Task: estimate the HSE06 result for Cr on In's site in bixbyite In2O3 (Ia-3) (charge +1, spin 1, on the In site with 6 O at a mean 2.19 Å, about C2 symmetry, nucleus: In with 6 O at 2.16 to 2.30 Å, 3.35 Å from the atom with the most spin, mean of 2 alike) (remark: the isotropic part lacks core polarization).
Answer: principal ¹¹⁵In hyperfine coupling constant of smallest magnitude 37.5 MHz, intermediate-magnitude principal value of the ¹¹⁵In hyperfine tensor 37.7 MHz and principal ¹¹⁵In hyperfine coupling constant of largest magnitude 41.2 MHz

Task: estimate the HSE06 result for a platinum-for-gallium substitution in ZnGaInO4 (P2/m) (Ga and Zn ordered in rows, charge 0, spin 1/2, about Cs symmetry, nucleus: In with 6 O at 2.14 to 2.23 Å, 3.64 Å from the atom with the most spin, mean of 2 alike) (remark: the isotropic part lacks core polarization).
Answer: principal ¹¹⁵In hyperfine coupling constant of smallest magnitude -3.03 MHz, intermediate-magnitude principal value of the ¹¹⁵In hyperfine tensor -3.77 MHz and principal ¹¹⁵In hyperfine coupling constant of largest magnitude -3.91 MHz